DFT results

DFT (LDA) predicts that monoclinic Hf3VAlSi3 (#6) has a DOS within ~0.2 eV of E<sub>F</sub> of 0.323 states/eV per atom. DFT (LDA) gives WTiSi<sub>2</sub> (Pmc2<sub>1</sub>) a DOS within ~0.2 eV of E<sub>F</sub> of 0.714 states/eV per atom. DFT (PBE) predicts that IrPdSi<sub>2</sub> (Pmn2<sub>1</sub>) ((001) plane strained biaxially by +3%) has a DOS within ~0.2 eV of E<sub>F</sub> of 0.195 states/eV per atom, a total energy per atom referenced to zero strain of 23.85 meV/atom and a mean in-plane normal stress in the tension-positive convention of 8.286 GPa. DFT (r2SCAN) predicts that VSiC<sub>2</sub> (P6<sub>3</sub>mc) has a DOS within ~0.2 eV of E<sub>F</sub> of 0.483 states/eV per atom. WC gives Ta4MoC5 (R-3m) a DOS within ~0.2 eV of E<sub>F</sub> of 0.361 states/eV per atom. rSCAN predicts that SrNbO3 (Pm-3m) (at 20 GPa) has a DOS within ~0.2 eV of E<sub>F</sub> of 0.212 states/eV per atom. DFT (PBEsol) gives fcc gold (at 16 gigapascals) a DOS within ~0.2 eV of E<sub>F</sub> of 0.271 states/eV per atom, a mean carrier speed at the Fermi energy of 13.71 10⁵ m/s, a Drude ħω_p (rms average over x, y and z) of 9.270 eV and a ρ × λ (directional average) of 7.971 10⁻¹⁶ Ω m². Experiment gives Au (Fm-3m) at ambient pressure a plasma energy of 8.83 eV (optical constants). DFT (PBE) predicts that tantalum metal (Ta) (Im-3m) has a DOS within ~0.2 eV of E<sub>F</sub> of 1.307 states/eV per atom and a mean carrier speed at the Fermi energy of 6.121 10⁵ m/s.